First-principles data

| formula | symmetry | method | volume [Å³ per atom] |
|---|---|---|---|
| rhombohedral In3Al2AsSb4 | R3m, rhombohedral | DFT-r2SCAN | 31 |